Task: estimate the r²SCAN+rVV10 result for an anti-ThCr2Si2-type Gd2BiO2 (001)/cubic TaN (100) stack.
Answer: work of interfacial separation 1.65 J m⁻², shortest interatomic distance across the interface 2.96 Å and work function difference (Gd2BiO2 minus TaN) 1.90 eV

Q: What does r²SCAN+rVV10 give for an anti-K2NiF4-type Ca4Bi2O (001)/SiO2 (001) [I-42d] stack?
A: The shortest interatomic distance across the interface is 2.13 Å and the interface dipole is -2.41 eV.